First-principles data

HISS run on regular Si-Si bond with added H and OH near the interface of Si4O5N2 on Si(001), at a depth of 0.1 Å in amorphous Si₄O₅N₂ from interface 2 (remark: one site in one model; a lower state of another sort isn't counted; a lower structure may be missing; its depth differs with its charge; not checked against measurements) finished: binding energy (positive if bound) relative to a free H atom and a free OH radical (charge 0 before and after) = 5.52 eV, binding energy (positive if bound) relative to a free H atom and a free OH radical (Fermi level at the VBM of Si) = 5.52 eV, binding energy (positive if bound) relative to a free H atom and a free OH radical (Fermi level at mid-gap of Si) = 5.52 eV, binding energy (positive if bound) relative to a free H atom and a free OH radical (Fermi level at the CBM of Si) = 5.52 eV
RPBE run on one adsorbed Ag atom on an Ni(100) substrate finished: distance to the nearest Ni atom (at its lowest site) = 2.66 Å, height above the clean surface's outermost atom (at its lowest site) = 1.98 Å, Bader charge (at its lowest site) = -0.01 e, magnitude of its Hirshfeld spin moment (at its lowest site) = 0.02 μB
RPBE run on InP (space group P6₃mc), wurtzite phase, under pure shear stress on the (101̄0) plane in the [1̄21̄0] direction finished: true shear stress (at 1.4% shear strain) = 0.42 GPa, true shear stress (at 3.5% shear strain) = 1.05 GPa, true shear stress (at 7% shear strain) = 2.06 GPa, true shear stress (at 10.5% shear strain) = 2.97 GPa, true shear stress (at 14% shear strain) = 3.77 GPa, true shear stress (at 17.5% shear strain) = 4.39 GPa
PBEsol ΔSCF on r2SCAN+rVV10 geometries run on TaN(100) (cubic, clean, distorted), surface N atom (bonded to 5 Ta, and to Mo of the adsorbate; 0.6 Å below the adsorbate-free surface's top heavy atom) beside intact adsorbed MoOCl4, coverage 0.65 × 10¹⁴ cm⁻² (remark: its lab check passed, but had no case like this; the thin slab distorts; the surface is metastable, as it has a lower form; partly dissociated, with a bond stretched by over 18%; the slab is probably too thin, so it may be 0.4 eV off; at best metastable, as a reacted form is lower) finished: core-level N 1s binding energy (from the Fermi level, calibrated to one measured line) = 398.14 eV, core-level N 1s binding-energy shift (relative to the substrate's own line) = -0.50 eV
r2SCAN run on rutile GeO2 (space group P42/mnm), N on O's site, net spin 0 μB at charge +5 and 1 μB at charge +4, in a metastable form at charge +5 (remark: it has rearranged away from the named sites; the same atoms are lower as another defect; an unsure charge correction; one charge would lose its carrier to a band; such barriers missed their lab check, and real ones can be far lower) finished: classical capture barrier from the configuration-coordinate curves (hole capture at charge +4) = 0.96 eV
r2SCAN+rVV10 run on a regular Zr-O bond near the interface of orthorhombic Hf0.5Zr0.5O2(100) on amorphous SiO2, 0.6 Å into the orthorhombic Hf0.5Zr0.5O2 from interface 1, total charge 0, reaction: Zr-O + H2O → Zr-OH + H-O (remark: one path at one site in one model; a route with other bond changes is lower; not checked against measurements) finished: forward barrier = 0.29 eV, reverse barrier = 0.65 eV
HSE06 run on monoclinic HfO2 (space group P21/c), Mg on Hf's site next to Ti on Hf's site, net spin 0 μB at charge 0 and 1 μB at charge -1, in a metastable form at charge -1 (remark: one charge is never the lowest (negative U); the host also self-traps holes; such energies were too low in their lab check) finished: vertical emission energy if radiative (hole capture at charge -1) = 2.61 eV, vertical photoionization energy (hole release from charge 0) = 4.84 eV
DD-PBE0 on HSE06 geometries run on β-Ga2O3 (space group C2/m), Ca on Ga's site next to interstitial H, charge +1, spin 1/2, on the Ga site with 6 O at a mean 2.00 Å, about C1 symmetry, nucleus: Ga with 6 O at 1.94 to 2.07 Å, 4.39 Å from the atom with the most spin (remark: the isotropic part lacks core polarization) finished: isotropic ⁶⁹Ga hyperfine coupling a = -9.01 MHz, axial ⁶⁹Ga hyperfine coupling b (A∥ = a + 2b) = 0.76 MHz
rev-vdW-DF2 with HSE06 band edges run on ScAl7N8 (space group Cm), vanadium (V, which isn't a vacancy) on Sc's site, an ordered alloy, with the pure elements as reservoirs (remark: not checked against measurements) finished: formation energy with Fermi level in mid gap = 1.87 eV, most stable charge with Fermi level in mid gap = 1 e
PBEsol ΔSCF on HSE06 geometries run on SiO₂/Si(001) interface at a compressive biaxial strain of 1.5%, O atom (bonded to 2 Si at 1.55 to 1.70 Å with an angle of 173°; 3.2 Å from the defect's centre; 5.7 Å into the amorphous SiO2 from the interface) at interstitial H (charge -1; 5.1 Å into the amorphous SiO2 from the interface) in a stack (remark: atoms' shifts narrowly missed their lab check; one small model of the interface) finished: core-level O 1s binding-energy shift (relative to the mean line inside the amorphous SiO2 without the defect) = -2.28 eV, initial-state part of the O 1s shift (relative to the mean line inside the amorphous SiO2 without the defect) = -2.21 eV, final-state (screening) part of the O 1s shift (relative to the mean line inside the amorphous SiO2 without the defect) = -0.07 eV
harmonic transition-state theory on optB88-vdW//rev-vdW-DF2 run on HCOOH(ads) → CHOH(ads) + O(ads) on chd-precovered (1.2 nm⁻²) Ru(101̄5), 1.69 nm² cell, chd: 1,3-cyclohexadiene (remark: the same calculation in rev-vdW-DF2 missed its lab check on clean surfaces' barriers; any barrier to entering the layer is left out) finished: log10 of the reaction probability per collision from the gas (300 °C, if the layer doesn't block it) = -0.3
HSE06-D3//r2SCAN+rVV10 run on RuO4 adsorbed on bare Si0.5Ge0.5(100), with buckled dimers (p(2×2)), coverage 0.82 per nm², intact (remark: the same calculation in r2SCAN+rVV10 missed its lab check; not fully relaxed; partly dissociated, with a bond stretched by over 18%; the gap nearly closes, so it's sensitive to the cell and method; one random arrangement of the alloy; at best metastable, as a reacted form is lower in r2SCAN+rVV10) finished: adsorption energy (negative if bound) = -6.74 eV
r2SCAN ΔSCF run on wurtzite BeO, F_O–Vac_Be, charge -1, atom: F with 3 Be at 1.68 to 1.70 Å, part of the defect (remark: such values missed their lab check, which had only other elements) finished: core-level F 1s binding-energy shift (relative to F on O's site at charge +1) = -1.56 eV, initial-state part of the F 1s shift (relative to F on O's site at charge +1) = -1.86 eV, final-state (screening) part of the F 1s shift (relative to F on O's site at charge +1) = 0.30 eV
PBEsol ΔSCF on HSE06 geometries run on amorphous HfO₂/amorphous SiO₂ heterostructure, O atom (bonded to 2 Si at 1.67 to 1.71 Å and 1 Hf at 2.44 Å; 3.2 Å from the defect's centre; 1.5 Å into the amorphous SiO2 from the interface) at interstitial H (charge +1; 0.1 Å into the amorphous SiO2 from the interface) in a stack (remark: atoms' shifts narrowly missed their lab check; one small model of the interface; includes this model's interface dipole) finished: core-level O 1s binding-energy shift (relative to the mean line inside the amorphous HfO2 without the defect) = 2.49 eV, initial-state part of the O 1s shift (relative to the mean line inside the amorphous HfO2 without the defect) = 1.53 eV, final-state (screening) part of the O 1s shift (relative to the mean line inside the amorphous HfO2 without the defect) = 0.96 eV
RPBE//r2SCAN+rVV10 run on GaN(0001) with 3 Cl per 4 outermost Ga atoms, reaction Ga* + Cl* + H2O(g) → Ga(OH)* + HCl(g) at a top Ga atom (originally bonded to 3 N and 2 Cl), in-plane supercell area: 1.05 nm2 (remark: not checked against measurements; the polar slab has an unscreened field) finished: reaction energy of the ligand's uptake = 0.04 eV
r2SCAN+rVV10 run on initially bare VN(100), after replacing 6.0 N per nm² by 3 Cl each, 0.67 nm² cell (remark: a rebuilt layer, which a real surface needn't reach; its electronic state is in doubt) finished: mean Bader charge before the modification (lifted surface V bonded to 4 Cl of the added atoms) = 1.70 e, mean Bader charge after the modification (lifted surface V bonded to 4 Cl of the added atoms) = 1.59 e, mean length of the intact back bonds to N before the modification (lifted surface V bonded to 4 Cl of the added atoms) = 2.056 Å, mean length of the intact back bonds to N after the modification (lifted surface V bonded to 4 Cl of the added atoms) = 2.047 Å
r2SCAN run on Zn-Hf co-doped wurtzite AlN with 16.7% Zn and 16.7% Hf on the cation sites, biaxially strained (-2%) (0001) film, single Al₃₂Zn₈Hf₈N₄₈ SQS, coherent polarization reversal through the layered hexagonal phase (remark: the same calculation in r2SCAN+rVV10 missed its lab check; real films switch at far lower fields) finished: intrinsic coercive field from the path's steepest slope (forward) = 37.2 MV/cm, intrinsic coercive field from the path's steepest slope (backward) = 37.5 MV/cm
r2SCAN run on amorphous phase of In-Ga-Zn-O with 1:3:6 cation stoichiometry, O atom (bonded to 1 In, 2 Ga and 1 Zn; 2.73 Å from the defect) at an O vacancy (charge +2; the missing O was bonded to 1 Ga and 3 Zn; nearest metals Zn at 1.7 Å, Ga at 2.3 Å, Ga at 2.6 Å, Zn at 2.8 Å and Zn at 2.8 Å) (remark: not checked against measurements; a learned potential made the glass; includes a lasting rearrangement of the glass; without the cell's charged background, about 0.2 eV higher per unit of positive charge; with the core hole its sign may differ) finished: initial-state O 1s binding-energy shift (relative to its element's mean in the defect-free film) = -0.33 eV, initial-state O 1s binding-energy shift (relative to the same atom without the defect) = -0.31 eV
r2SCAN run on single interstitial Ir atom in a-GeO₂, q = 0, average of the lowest-energy sites of the cells (remark: a learned potential made the glass) finished: Bader charge of Ir = 0.54 e, net spin moment = 1 μB
r2SCAN+rVV10 run on amorphous ZrO2, reaction Zr-O + H2S → Zr-SH + H-O of one molecule with one Zr-O bond, mean over 2 typical bonds (remark: barely checked against measurements; a learned potential made the glass; probably about 0.2 eV too low, to judge by coupled cluster on molecules; the search is unsure in glasses with a metal; many such bonds gave no path; the molecule may have easier ways to react; at some sites the attacked bond doesn't fully break; at some sites a higher saddle may lie on the way) finished: transition-state energy (relative to the free gas and the empty glass) = 3.43 eV
HSE06 on r2SCAN geometries run on amorphous Ga-Zn oxide (Ga:Zn = 5:1), Zn atom (bonded to 4 O at 1.97 to 2.04 Å), defect-free, quenched sample 6 (remark: such values missed their lab check; a learned potential made the glass) finished: quadrupole coupling C_Q of ⁶⁷Zn = 16.2 MHz
LDA on r2SCAN+rVV10 geometries run on FE Hf₀.₅Zr₀.₅O₂(111) (Pca2_1) between (111)-oriented rhodium plates with no voltage across them, 6 cation planes thick, ordered alloy, fcc Rh strained to fit the film, abrupt single-domain model, polarization counted from cubic fluorite, with 1/2 O removed and 1/2 F added for each outermost cation at its top interface, polarized toward the top interface (remark: the same calculation in HSE06 missed its lab check) finished: electron barrier (interface that the polarization points away from) = 1.71 eV, electron barrier (interface that the polarization points toward) = 1.66 eV, hole barrier (interface that the polarization points away from) = 2.24 eV, hole barrier (interface that the polarization points toward) = 2.28 eV
PBE0-D3(BJ)//ωB97X-D3(BJ) run on gas-phase abstraction Ir(MeCp)(chd) + O → Ir(cyclo[CH2CHCHCHCHCH])(MeCp) + OH, chd: 1,3-cyclohexadiene (remark: the same calculation in ωB97M-V missed its lab check on transition metals' reaction enthalpies) finished: reaction enthalpy at 298 K = -61.8 kJ/mol
r2SCAN run on substitutional nitrogen (N_O) with additional hydrogen near the a-Al₂O₃/a-InGaZnO₄ heterointerface, at a depth of 6.5 Å in amorphous InGaZnO₄ from interface 1 (remark: one site in one model; a metastable level in HSE06; the glass itself may hold the carrier; the passivant doesn't stay bonded at the defect; includes a wider rearrangement of the stack; an unsure charge correction; the same calculation in HSE06 missed its lab check) finished: transition level above valence band of amorphous InGaZnO4 (+4/+3) = 1.07 eV
r2SCAN-D4/SMD//B3LYP-D4 with no outer waters and a literature proton hydration energy run on acid dissociation [Au(C₃H₄N₂)(H₂O)]⁺ ⇌ [Au(C₃H₄N₂)(OH)] + H⁺ in water, ligand, in any protonation state: imidazole (remark: the same calculation in ωB97M-V/SMD missed its lab check; the method's mean absolute error on like measurements is 4.0 log units) finished: pKa at 25 °C = 2.5
r2SCAN run on Ir (space group Fm3̄m), Cu_Ir-N_i pair, periodic simulation cell of 108 sites (remark: not checked against measurements) finished: binding energy (of the most stable configuration found, positive if they attract) = 0.257 eV
ωB97M-V/C-PCM//B3LYP-D4 run on aqueous HF/H₃PO₄ etching of the Si-O bond of Si(OH)₂F-OH, associative route in 1 M pre-associated etchant with 3 extra explicit solvent waters (remark: this method missed its lab check) finished: Gibbs energy of the product complex relative to the separated reactants (25 °C) = -4.1 kJ/mol
optB88-vdW//rev-vdW-DF2 run on elementary step SiClF* → SiF* + Cl* at the Co/Si-terminated (110) surface of CoSi₂ (remark: the same calculation in rev-vdW-DF2 missed its lab check) finished: activation barrier from the adsorbed reactant = 0.48 eV
r2SCAN on r2SCAN+rVV10 geometries run on adsorbate-free Ag(111), surface Ag atom (bonded to 9 Ag, and to Cl and Mo of the adsorbate; level with the adsorbate-free surface's top heavy atom) beside the adsorbed product of the step MoCl5 → MoCl4* + Cl*, coverage 0.87 × 10¹⁴ cm⁻² (remark: may be in another magnetic state; the product may have lower forms) finished: Bader charge of Ag (ground state) = 0.12 e
binary-encounter-Bethe (BEB) theory on Hartree-Fock orbitals with an ωB97M-V threshold run on gaseous Ru(allyl)2(CO)2, name: bis(allyl)dicarbonylruthenium (remark: not checked against measurements) finished: total electron-impact ionization cross section at 10 eV = 0.497 Å², total electron-impact ionization cross section at 12 eV = 1.65 Å²
r2SCAN on r2SCAN+rVV10 geometries run on pristine GaAs (110) facet, surface Ga atom (bonded to 3 As, and to C of the adsorbate; 0.3 Å below the adsorbate-free surface's top heavy atom) beside intact adsorbed AlMe3, coverage 0.74 × 10¹⁴ cm⁻² finished: Bader charge of Ga (ground state) = 0.83 e, Bader charge of Ga (with the core hole, counting its charge) = 0.80 e
r2SCAN run on amorphous phase of In-Ga-Zn-O with 3:1:2 cation stoichiometry, In atom (bonded to 6 O; 2.79 Å from the defect) at an O vacancy with one H 3.3 Å away (charge -1; as H on metal; the missing O was bonded to 3 In and 1 Zn; the metals nearest to the vacant site are In at 1.7 Å, In at 2.1 Å, In at 2.5 Å, In at 2.7 Å and Zn at 3.7 Å) (remark: not checked against measurements; a learned potential made the glass; it may ionize in a larger cell; metals trap two of the electrons, and in HSE06 such forms are almost never as stable as charge +1; without the cell's charged background, about 0.2 eV higher per unit of positive charge; with the core hole its sign may differ) finished: initial-state In 1s binding-energy shift (relative to its element's mean in the defect-free film) = -0.12 eV, initial-state In 1s binding-energy shift (relative to the same atom without the defect) = 0.43 eV